Simulation summary

[r²SCAN+SOC] Nb₄CN₃ [#38]: volume = 11 Å³/atom